{"compound": "Cs2MnGeCl6", "space_group": "Amm2", "method": "DFT-HSE06", "computed band gap E_g [eV]": 2.78}
{"compound": "CuC4N3", "space_group": "P1", "method": "r²SCAN+D4", "density ρ [g/cc]": 2.30, "E_compound − E_competing phases [meV atom⁻¹]": 472}
{"compound": "marcasite-type FeP2", "space_group": "Pnnm", "system": "temperature: 600, doping: 21", "method": "r²SCAN with spin-orbit coupling", "doping-optimized n-type power factor at 600 K for a 10 fs scattering time [μW/(cm K²)]": 31.9, "best-axis power factor S²σ at optimal electron doping at 600 K for a relaxation time of 10 fs [μW/(cm K²)]": 45.0, "hole transport effective mass at 600 K and a carrier density of 10²¹ cm⁻³ [m_e]": 3.17, "p-type PF_max (600 K, τ = 10 fs) [μW/(cm K²)]": 57.5, "p-type PF_max (best axis, 600 K, τ = 10 fs) [μW/(cm K²)]": 89.2}
{"compound": "Ba3Sc2O5Te", "space_group": "P4/mmm", "method": "DFT-HSE06", "enthalpy of formation [eV atom⁻¹]": -3.06}
{"compound": "BeSb2", "space_group": "P-3m1", "method": "linear response in PBEsol", "EPC constant λ": 0.29}
{"compound": "KF7", "space_group": "I-43m", "method": "DFT-HSE06", "computed band gap E_g [eV]": 4.29}
{"compound": "BaNiP2", "space_group": "Cmcm", "method": "DFT-r2SCAN", "density ρ [g/cc]": 4.84, "E_compound − E_competing phases [meV atom⁻¹]": 35, "cohesive energy E_c [eV atom⁻¹]": 4.27, "DOS(E_F) [per eV per atom]": 0.06}
{"compound": "SrAlSi3", "space_group": "I4mm", "method": "r²SCAN, for the best-conducting or the mean polarisation", "lowest plasmon energy (best-conducting or mean polarization) [eV]": 14.44}